Computed values

Compound & Space group & Functional & Result \\
\hline
tetragonal Ba6Rb2Sb5HO & I4/mcm, No. 140 & HSE06 hybrid DFT & computed min. direct gap 1.60 eV; computed band gap including spin-orbit coupling 1.42 eV; computed direct gap E_g,dir with spin-orbit coupling included 1.55 eV \\
Ni11Ge2Se4 & P4mm & r2SCAN+rVV10 & shortest Ni–Se bond length 2.27 Å; shortest Ni–Ge bond length 2.47 Å; Ni–Ni nearest-neighbor distance 2.48 Å \\
tetragonal Zr2Nd2O5S2 & I4/mmm, No. 139 & r2SCAN meta-GGA & enthalpy of formation -3.4 eV/atom \\
hexagonal Rh6SrGeSb3 & P-6m2, No. 187 & r2SCAN meta-GGA & enthalpy of formation -0.6 eV/atom \\
orthorhombic CuY2 & Pnma, No. 62 & r2SCAN meta-GGA & product of resistivity and electron mean free path along the least favourable axis 39.5 ×10⁻¹⁶ Ω m² \\
rhombohedral CrCe3Rb4S8 & R-3m, No. 166 & r2SCAN+rVV10 & volume 28 Å^3/atom \\
orthorhombic ZnCuKF6 & Imma, No. 74 & r2SCAN meta-GGA & magnetic moment per atom 0.0 Bohr magnetons per atom \\
rhombohedral OsAc6O12 & R-3, No. 148 & r2SCAN meta-GGA & VB effective density of states at 300 K 3.9e+20 cm^-3; separation of the two highest valence bands in the VBM spin channel 0.00 eV; absolute VBM↑–VBM↓ separation 1.07 eV \\